DFT results

amorphous InGaZnO4, O atom (bonded to 2 Ga and 1 Zn at 1.88 to 1.94 Å), defect-free, quenched sample 3
functional: r2SCAN with semicore states
remark: such values missed their lab check; a learned potential made the glass
quadrupole coupling C_Q of ¹⁷O: 5.27 MHz

amorphous multicomponent oxide with In, Ga and Zn cations in a mole ratio of 1:3:6, O atom (bonded to 1 Ga and 2 Zn; 3.00 Å from the defect) at interstitial H (charge +1; as a hydroxyl; nearest metals Ga at 2.4 Å, Zn at 2.4 Å, Ga at 2.6 Å, In at 2.9 Å and Ga at 3.1 Å)
functional: HSE06 on r2SCAN geometries
remark: such values missed their lab check; a learned potential made the glass
quadrupole coupling C_Q of ¹⁷O: 5.23 MHz

amorphous multicomponent oxide with In, Ga and Zn cations in a mole ratio of 1:1:4, O atom (bonded to 2 In and 2 Zn; to 1 In and 3 Zn without the defect; 3.61 Å from the defect) at an O vacancy holding one H (charge -1; as H on metal; the missing O was bonded to 1 In and 3 Zn; nearest metals Zn at 1.6 Å, Zn at 1.8 Å, In at 2.0 Å, Zn at 2.1 Å and Zn at 3.5 Å)
functional: HSE06 on r2SCAN geometries
remark: such values missed their lab check; a learned potential made the glass; it may ionize in a larger cell; metals trap two of the electrons, and in HSE06 such forms are almost never as stable as charge +1
quadrupole coupling C_Q of ¹⁷O: -1.52 MHz

amorphous In-Ga-Zn oxide (In:Ga:Zn = 5:1:3), O atom (bonded to 1 In, 2 Ga and 1 Zn; 2.77 Å from the defect) at an O vacancy holding one H (charge +1; as H on metal; the missing O was bonded to 1 Ga and 2 Zn; nearest metals Ga at 1.9 Å, Zn at 2.0 Å, Zn at 2.3 Å, In at 3.0 Å and Ga at 3.4 Å)
functional: HSE06 on r2SCAN geometries
remark: such values missed their lab check; a learned potential made the glass
quadrupole coupling C_Q of ¹⁷O: 3.52 MHz

amorphous multicomponent oxide with In, Ga and Zn cations in a mole ratio of 3:1:1, O atom (bonded to 3 In and 1 Ga at 1.85 to 2.30 Å), defect-free, quenched sample 2
functional: r2SCAN with semicore states
remark: such values missed their lab check; a learned potential made the glass
quadrupole coupling C_Q of ¹⁷O: 3.23 MHz

amorphous In-Ga-Zn oxide (In:Ga:Zn = 3:1:2), O atom (bonded to 2 In and 2 Zn; 3.90 Å from the defect) at an O vacancy (charge +2; the missing O was bonded to 1 In and 3 Zn; nearest metals Zn at 2.2 Å, In at 2.3 Å, Zn at 2.5 Å, Zn at 2.5 Å and Zn at 3.4 Å)
functional: LAK on r2SCAN geometries
remark: such values missed their lab check; a learned potential made the glass
quadrupole coupling C_Q of ¹⁷O: 2.76 MHz

amorphous indium gallium oxide with an atomic In:Ga ratio of 1:5, O atom (bonded to 3 Ga; to 4 Ga without the defect; 3.12 Å from the defect) at an O vacancy (charge +2; the missing O was bonded to 1 In and 3 Ga; nearest metals In at 2.0 Å, Ga at 2.2 Å, Ga at 2.4 Å, Ga at 2.8 Å and Ga at 3.3 Å)
functional: HSE06 on r2SCAN geometries
remark: such values missed their lab check; a learned potential made the glass; includes a lasting rearrangement of the glass; the sign means little, as η is near 1
quadrupole coupling C_Q of ¹⁷O: -4.36 MHz

amorphous In-Zn oxide (In:Zn = 1:1), O atom (bonded to 4 In; 3.01 Å from the defect) at an O vacancy holding one H (charge -1; as H on metal; the missing O was bonded to 3 In and 1 Zn; nearest metals In at 1.7 Å, In at 2.3 Å, In at 2.5 Å, In at 2.5 Å and Zn at 3.5 Å)
functional: HSE06 on r2SCAN geometries
remark: such values missed their lab check; a learned potential made the glass; it may ionize in a larger cell; metals trap two of the electrons, and in HSE06 such forms are almost never as stable as charge +1
quadrupole coupling C_Q of ¹⁷O: 1.79 MHz

amorphous multicomponent oxide with In, Ga and Zn cations in a mole ratio of 2:1:1, O atom (bonded to 2 Ga and 1 Zn; to 1 In, 1 Ga and 1 Zn without the defect; 1.89 Å from the defect) at an O vacancy holding one H (charge -1; as H on metal; the missing O was bonded to 2 Ga and 1 Zn; nearest metals Ga at 1.7 Å, Ga at 1.9 Å, Zn at 2.4 Å, Ga at 2.6 Å and Ga at 3.7 Å)
functional: HSE06 on r2SCAN geometries
remark: such values missed their lab check; a learned potential made the glass; the structure isn't a minimum in HSE06; metals trap two of the electrons, and in HSE06 such forms are almost never as stable as charge +1
quadrupole coupling C_Q of ¹⁷O: -3.52 MHz

amorphous In-Ga-Zn oxide (In:Ga:Zn = 2:2:1), O atom (bonded to 2 In and 1 Ga; 3.05 Å from the defect) at interstitial H (charge -1; as H on metal; nearest metals Zn at 1.6 Å, In at 2.0 Å, In at 3.3 Å, Ga at 3.4 Å and In at 3.6 Å)
functional: HSE06 on r2SCAN geometries
remark: such values missed their lab check; a learned potential made the glass; usually not the lowest form at this charge; includes a lasting rearrangement of the glass
quadrupole coupling C_Q of ¹⁷O: 6.28 MHz

amorphous multicomponent oxide with In, Ga and Zn cations in a mole ratio of 3:2:1, O atom (bonded to 1 In, 1 Ga and 1 Zn at 1.86 to 2.13 Å), defect-free, quenched sample 2
functional: LAK on r2SCAN geometries
remark: such values missed their lab check; a learned potential made the glass
quadrupole coupling C_Q of ¹⁷O: 3.14 MHz

amorphous gallium zinc oxide with an atomic Ga:Zn ratio of 2:1, O atom (bonded to 2 Ga and 2 Zn; 2.98 Å from the defect) at interstitial H (charge +1; as a hydroxyl; nearest metals Ga at 2.4 Å, Zn at 2.5 Å, Ga at 2.7 Å, Ga at 2.8 Å and Zn at 2.8 Å)
functional: LAK on r2SCAN geometries
remark: such values missed their lab check; a learned potential made the glass
quadrupole coupling C_Q of ¹⁷O: 3.46 MHz

amorphous In-Zn oxide (In:Zn = 1:5), O atom (bonded to 4 Zn; 3.15 Å from the defect) at interstitial H (charge +1; as a hydroxyl; nearest metals Zn at 2.4 Å, Zn at 2.4 Å, Zn at 2.4 Å, Zn at 2.5 Å and Zn at 2.5 Å)
functional: r2SCAN
remark: such values missed their lab check; a learned potential made the glass
quadrupole coupling C_Q of ¹⁷O: 2.57 MHz
field-gradient asymmetry η: 0.70

amorphous multicomponent oxide with In, Ga and Zn cations in a mole ratio of 10:1:1, O atom (bonded to 4 In at 2.11 to 2.57 Å), defect-free, quenched sample 1
functional: LAK on r2SCAN geometries
remark: such values missed their lab check; a learned potential made the glass
quadrupole coupling C_Q of ¹⁷O: 1.85 MHz

non-crystalline In$_2$O$_3$, O atom (bonded to 4 In at 2.10 to 2.21 Å) (the higher in coupling of 2 such), defect-free, quenched sample 4
functional: r2SCAN
remark: such values missed their lab check; a learned potential made the glass
quadrupole coupling C_Q of ¹⁷O: -1.22 MHz
field-gradient asymmetry η: 0.65

amorphous multicomponent oxide with In, Ga and Zn cations in a mole ratio of 4:2:3, O atom (bonded to 4 In; 3.58 Å from the defect) at an O vacancy holding one H (charge +1; as H on metal; the missing O was bonded to 1 In, 1 Ga and 1 Zn; nearest metals Ga at 2.0 Å, Zn at 2.0 Å, In at 2.2 Å, In at 3.2 Å and In at 3.3 Å)
functional: r2SCAN
remark: such values missed their lab check; a learned potential made the glass; includes a lasting rearrangement of the glass
quadrupole coupling C_Q of ¹⁷O: 1.87 MHz
field-gradient asymmetry η: 0.22

amorphous In-Ga-Zn oxide (In:Ga:Zn = 2:1:3), O atom (bonded to 1 In and 3 Zn; 3.91 Å from the defect) at an O vacancy holding one H (charge +1; as H on metal; the missing O was bonded to 1 In, 2 Ga and 1 Zn; nearest metals Ga at 1.8 Å, Zn at 2.0 Å, Ga at 2.3 Å, In at 2.6 Å and In at 3.3 Å)
functional: HSE06 on r2SCAN geometries
remark: such values missed their lab check; a learned potential made the glass; the sign means little, as η is near 1
quadrupole coupling C_Q of ¹⁷O: -3.22 MHz

amorphous multicomponent oxide with In, Ga and Zn cations in a mole ratio of 5:1:6, O atom (bonded to 3 In and 1 Ga at 1.88 to 2.26 Å), defect-free, quenched sample 4
functional: r2SCAN with semicore states
remark: such values missed their lab check; a learned potential made the glass
quadrupole coupling C_Q of ¹⁷O: -1.96 MHz

non-crystalline Ga$_2$O$_3$, O atom (bonded to 3 Ga at 1.82 to 1.91 Å), defect-free, quenched sample 1
functional: HSE06 on r2SCAN geometries
remark: such values missed their lab check; a learned potential made the glass
quadrupole coupling C_Q of ¹⁷O: 6.38 MHz

amorphous multicomponent oxide with In, Ga and Zn cations in a mole ratio of 1:1:2, O atom (bonded to 2 Ga and 1 Zn; to 1 In, 2 Ga and 1 Zn without the defect; 2.76 Å from the defect) at interstitial H (charge -1; as a hydroxyl; nearest metals Ga at 2.4 Å, In at 2.6 Å, Zn at 2.9 Å, Ga at 3.1 Å and Ga at 3.3 Å)
functional: LAK on r2SCAN geometries
remark: such values missed their lab check; a learned potential made the glass; metals trap two of the electrons, and in HSE06 such forms are almost never as stable as charge +1; includes a lasting rearrangement of the glass
quadrupole coupling C_Q of ¹⁷O: 4.14 MHz

amorphous multicomponent oxide with In, Ga and Zn cations in a mole ratio of 2:3:1, O atom (bonded to 1 In and 3 Ga; to 3 Ga without the defect; 3.13 Å from the defect) at interstitial H (charge -1; as a hydroxyl; nearest metals Ga at 2.5 Å, Ga at 2.6 Å, Ga at 2.6 Å, In at 2.9 Å and In at 2.9 Å)
functional: HSE06 on r2SCAN geometries
remark: such values missed their lab check; a learned potential made the glass; it may ionize in a larger cell; metals trap two of the electrons, and in HSE06 such forms are almost never as stable as charge +1
quadrupole coupling C_Q of ¹⁷O: 3.11 MHz

amorphous In-Zn oxide (In:Zn = 2:1), O atom (bonded to 2 In and 2 Zn; 3.46 Å from the defect) at interstitial H (charge +1; as a hydroxyl; nearest metals In at 2.6 Å, In at 2.6 Å, Zn at 2.7 Å, Zn at 2.8 Å and Zn at 3.0 Å)
functional: LAK on r2SCAN geometries
remark: such values missed their lab check; a learned potential made the glass; includes a lasting rearrangement of the glass; the sign means little, as η is near 1
quadrupole coupling C_Q of ¹⁷O: 1.79 MHz

amorphous multicomponent oxide with In, Ga and Zn cations in a mole ratio of 1:2:1, O atom (bonded to 2 In and 1 Zn; 2.55 Å from the defect) at interstitial H (charge -1; as a hydroxyl; nearest metals Zn at 2.5 Å, Zn at 2.5 Å, Zn at 2.5 Å, Ga at 3.2 Å and Ga at 3.2 Å)
functional: r2SCAN
remark: such values missed their lab check; a learned potential made the glass; metals trap two of the electrons, and in HSE06 such forms are almost never as stable as charge +1; includes a lasting rearrangement of the glass
quadrupole coupling C_Q of ¹⁷O: 5.64 MHz
field-gradient asymmetry η: 0.21

amorphous multicomponent oxide with In, Ga and Zn cations in a mole ratio of 1:3:2, O atom (bonded to 1 In, 1 Ga and 1 Zn; 2.87 Å from the defect) at interstitial H (charge +1; as a hydroxyl; nearest metals Ga at 2.5 Å, Ga at 2.6 Å, In at 2.9 Å, In at 3.3 Å and Zn at 3.5 Å)
functional: r2SCAN
remark: such values missed their lab check; a learned potential made the glass
quadrupole coupling C_Q of ¹⁷O: 5.47 MHz
field-gradient asymmetry η: 0.43